[r²SCAN+rVV10] HCHO adsorbed on hydroxylated monoclinic HfO2(-111), with 2.3 terminal OH and 2.3 bridging OH per nm², coverage 0.76 per nm², intact (remark: a bond of the surface opens): shortest O-Hf bond length between adsorbate and surface = 2.03 angstrom, shortest C-O bond length between adsorbate and surface = 1.45 angstrom, largest-magnitude change in C-O bond length on adsorption (signed) = 0.164 angstrom, largest-magnitude change in C-H bond length on adsorption (signed) = -0.011 angstrom
[harmonic transition-state theory on r²SCAN+rVV10//rev-vdW-DF2] bond-breaking step that turns adsorbed RhF3 into adsorbed RhF2 plus fluorine adatom on Al/Rh-terminated RhAl(110) (remark: the same calculation in rev-vdW-DF2 missed its lab check on barriers): 200 °C forward rate constant, log10(k/s⁻¹) = 9.7, 300 °C forward rate constant, log10(k/s⁻¹) = 10.2, 400 °C forward rate constant, log10(k/s⁻¹) = 10.6, log10(k_rev/s⁻¹) at 300 °C, per site at unit coverages = 2.2
[LAK] carbon substituted for nitrogen in a stack of orthorhombic Hf0.5Zr0.5O2 sandwiched between TiN(111) electrodes with 5.6 extra oxygen atoms per square nanometer, 1.1 Å inside the electrode from interface 1, at a site bonded to 6 Ti, 6.3×10¹³ per cm² (remark: one site in one model): net Bader charge of the C atom = -2.21 e
[RPBE//rev-vdW-DF2] Si-terminated NiSi2(111) slab with adsorbed cyclo[C(CCH2)CCHCHCH] (remark: the same calculation in rev-vdW-DF2 missed its lab check): formation energy relative to CH4(g) and H2(g) = 10.34 eV
[r²SCAN-D4//ωB97X-D3(BJ)] the gas-phase dissociative electron attachment e⁻ + InCl(NH2) → In(NH2) + Cl⁻ (remark: not checked against measurements): thermochemical reaction threshold ΔE(0 K) = -1.10 eV
[r2SCAN meta-GGA] wurtzite Al0.67Sc0.33N with germanium substituted on 12.5% of cation sites and a compensating cation-vacancy concentration of 4.17% of cation sites, stress-free, one quasi-random Al24Sc16Ge6N48 cell: static dielectric tensor component ε11 = ε22 at constant strain (3 ∥ c) = 9.94, εzz (static, z ∥ c) at constant strain = 13.12
[r²SCAN on HSE06 geometries] 4H-silicon carbide in P63mc, defect pair of an O atom occupying a C lattice site and an interstitial F atom, 4H polytype, charge 0, spin 1/2, on the quasi-cubic site of C, about Cs symmetry, nucleus: Si with 4 C at 1.88 to 1.89 Å, 5.0 Å from the atom with the most spin, mean of 2 alike: integrated spin magnetization in the atom's Voronoi volume = 0.007 electrons
[r2SCAN meta-GGA] amorphous multicomponent oxide with In, Ga and Zn cations in a mole ratio of 4:1:1, O atom (neighbours Zn at 1.89 Å (which has 4 O), Zn at 1.96 Å (5 O), In at 1.98 Å (5 O); 2.5 Å from the defect) at an O vacancy holding one H (charge -1; as H on metal; the missing O was bonded to 4 In; nearest metals Ga at 1.7 Å, In at 1.7 Å, In at 1.8 Å, In at 3.2 Å and Zn at 3.6 Å) (remark: not checked against measurements; a learned potential made the glass; it may ionize in a larger cell; metals trap two of the electrons, and in HSE06 such forms are almost never as stable as charge +1; without the cell's charged background, about 0.2 eV higher per unit of positive charge; with the core hole its sign may differ): initial-state oxygen 1s core-electron binding energy minus its mean value in the film without defects = -0.67 eV, O 1s BE shift (initial state only, same atom, defective minus pristine) = -0.72 eV
[RPBE] Ti at the [1-100](11-21) STGB in hcp Ru (tilt axis [1-100], boundary plane (11-21)), one solute atom per 0.84 nm² (remark: only its sign in r2SCAN was checked against measurements): Rice-Wang change in work of separation per solute atom, solute at its most stable site on either fracture surface (negative if embrittling) = -0.37 eV
[r²SCAN+rVV10] GaN in the flat-layer P6_3/mmc-type hexagonal structure (planarity imposed), with Zn on 16.7% and Zr on 16.7% of cation sites, stress-free, one quasi-random Ga32Zn8Zr8N48 cell (remark: not checked against measurements): a lattice parameter = 3.394 angstrom, c = 4.705 angstrom
[DFT (PBEsol)] Hf-alloyed SrTiO3 perovskite with 1 Hf on the Ti sublattice per 4 formula units, (111) film clamped to the lattice of SrRuO3, space group P1 (remark: not checked against measurements; for one orientation of the dopants): frequency of the lowest optical mode at Γ in the 20-atom cell without LO-TO splitting = 44 cm-1, max. optical phonon freq. at Γ (20-atom cell, no NAC) = 842 cm-1
[rev-vdW-DF2] Zr(N(CH3)2) adsorbed on Si-terminated ZrSi2(021) (axes c < a < b): minimum adsorbate–surface Zr–Si distance = 2.68 angstrom, shortest Zr_ads–Zr_surf distance = 3.11 angstrom, Zr–N bond length in the adsorbate = 2.04 angstrom, C–N bond length in the adsorbate = 1.45 angstrom
[r²SCAN+rVV10] SiH2(NEt2)2 adsorbed on α-cristobalite SiO2(101) with 4.9 Si-CH3 per nm², coverage 0.61 per nm², intact: d_min(N_ads···H_surf), nonbonded = 2.51 angstrom
[PBEsol ΔSCF on r²SCAN+rVV10 geometries] clean W(110) surface, O atom (in C8H10O2Ru; bonded to C, and to W of the surface) of reacted tricarbonyl(2,3-dimethylbutadiene)ruthenium (split into C8H10O2Ru (on W) and CO (on W)), coverage 0.88 per nm² (remark: its lab check passed, but had no case like this; other products may be lower): EB(O 1s) (EF = 0, calibrated to one experimental line) = 530.99 eV
[HISS] N dangling bond (backed by two Ga and one Al) with O in place of the N near the interface of Al2O3 on Al0.25Ga0.75N(0001), 1.3 Å into the Al0.25Ga0.75N from interface 2, the N face, (000-1), of Al0.25Ga0.75N against Al2O3 (remark: one site in one model; not checked against measurements): passivation reaction energy (negative if exothermic) exchanging atoms with O2 molecules and N2 molecules (Fermi level at mid-gap of Al0.25Ga0.75N) = -4.38 eV
[harmonic transition-state theory on r²SCAN+rVV10//rev-vdW-DF2] Cl-transfer step from adsorbed Al(CH3)Cl to the Mo(111) surface, Al(CH3)Cl* → Al(CH3)* + Cl* (remark: the same calculation in rev-vdW-DF2 missed its lab check on barriers): 200 °C forward rate constant, log10(k/s⁻¹) = 10.3, 300 °C forward rate constant, log10(k/s⁻¹) = 10.7, 400 °C forward rate constant, log10(k/s⁻¹) = 11.0, log10(k_rev/s⁻¹) at 300 °C, per site at unit coverages = 7.8
[r²SCAN+rVV10] O2 adsorbed on bare Cu2O(111), coverage 0.81 per nm², intact: surface deformation energy = 0.20 eV, adsorbate deformation energy = 0.51 eV, interaction energy of the strained adsorbate and surface in the distortion/interaction analysis = -1.60 eV, E_ads,nl (nonlocal dispersion part of the adsorption energy) = -0.18 eV, change in vibrational zero-point energy (ZPE) due to adsorption = 0.04 eV, highest harmonic vibrational frequency of the adsorbate = 983 cm-1
[HSE06 on r²SCAN geometries] amorphous In-Ga-Zn oxide (In:Ga:Zn = 1:3:2), Ga atom (bonded to 4 O; 2.39 Å from the defect) at an O vacancy holding two H (charge +2; as one H on metal and a hydroxyl; the missing O was bonded to 2 Ga and 1 Zn; nearest metals Ga at 1.9 Å, Ga at 2.0 Å, Zn at 2.9 Å, Ga at 3.3 Å and Ga at 3.3 Å) (remark: such values missed their lab check; a learned potential made the glass): NQCC C_Q for Ga-71 = 15.7 MHz
[LAK on r²SCAN geometries] amorphous InGaZnO4 of low density (5.53 g/cm³), O atom (bonded to 1 In, 1 Ga and 2 Zn at 1.88 to 2.21 Å), defect-free, quenched sample 5 (remark: such values missed their lab check; a learned potential made the glass): ¹⁷O quadrupolar coupling constant C_Q = -1.60 MHz
[ωB97M-V//PBE0-D3(BJ)] the gas-phase reaction SiMe(OH)3 → Si(OH)3 + Me: reaction enthalpy for bond cleavage at 298 K = 414.4 kJ mol⁻¹, ΔG (298 K, 1 bar) = 368 kJ mol⁻¹, ΔG (500 K, 1 bar) = 336 kJ mol⁻¹, ΔG (700 K, 1 bar) = 304 kJ mol⁻¹
[transition-state theory on optB88-vdW//r²SCAN+rVV10] amorphous Ta2O5 with 4.7 OH/nm², MoCl5 adsorbed on a full inhibitor layer of butylphosphonic acid (bound by BuPO3H2 + OH* → PC4H10O3* + H2O; 4.7 per nm²), less one molecule per cell,, 1.27 nm² cell (remark: not checked against measurements; one patch of a glass that a learned potential made; the reference layer relaxed to a lower form; the slab has a lower form; with estimated vibrations): Arrhenius Ea for molecular desorption at 400 °C = 1.13 eV, base-10 logarithm of the rate constant for desorption of the intact molecule in s⁻¹ at 250 °C = 6.0, base-10 logarithm of the rate constant for desorption of the intact molecule in s⁻¹ at 400 °C = 8.4, base-10 logarithm of the rate constant for desorption of the intact molecule in s⁻¹ at 550 °C = 10.0
[r²SCAN+rVV10] shorted MIM capacitor with a wurtzite Al0.67Sc0.33N(0001) dielectric and Ta(111) electrodes, 8 cation planes thick, ordered alloy with zigzag chains of the rarer cation, bcc Ta strained to fit the film, single domain (remark: not checked against measurements; the electrode is strained by up to 5.3%; an electrode reconstructed; an interface reacted): P⊥(mid-film)/P⊥(bulk) = 97 %
[r2SCAN meta-GGA] interstitial O at the (211) twin boundary in θ-CuAl2, most stable site, one solute atom per 0.74 nm²: nearest Al neighbour distance from the O solute = 1.85 angstrom, Voronoi volume of the O solute = 11.0 Å3
[rev-vdW-DF2] gaseous Mg(thd)2(en), from the crystal with space group P-1, 4 formula units per primitive cell, an ordered model of a disordered crystal: magnitude of the molecular dipole = 4.18 D, ⟨Mg–O⟩ = 2.027 angstrom, ⟨Mg–N⟩ = 2.238 angstrom